Compound, System, Theory, Remark, Barrier to migrate 10 Å from its lowest site [eV]
interstitial Sr atom in sp²-bonded a-BN, "q = +2, mean over supercells", DD-PBE0 on r2SCAN geometries, "not checked against measurements; the glass is a bond-switching model; the glass settles at the lowest site, which raises the barrier", 2.87
amorphous ZrSiO4 with one added Ir atom, "q = +1, mean over supercells", PBEsol on r2SCAN geometries, not checked against measurements; a learned potential made the glass, 2.66
interstitial Mg atom in borosilicate glass with a B:Si ratio of 4:15, "q = +2, mean over supercells", r2SCAN+rVV10 on r2SCAN geometries, not checked against measurements; the glass is a bond-switching model, 1.46
an extra Ge atom in amorphous Ta2O5, "charge +4, mean over cells", PBEsol on r2SCAN geometries, not checked against measurements; a learned potential made the glass; a lower path may be missing, 2.57
amorphous Ta2O5 with one added Co atom, "q = +2, mean over supercells", HSE06 on r2SCAN geometries, not checked against measurements; a learned potential made the glass, 1.51
amorphous Al3O3N with one added Rh atom, "q = 0, mean over supercells", DD-PBE0 on r2SCAN geometries, not checked against measurements; a learned potential made the glass, 2.04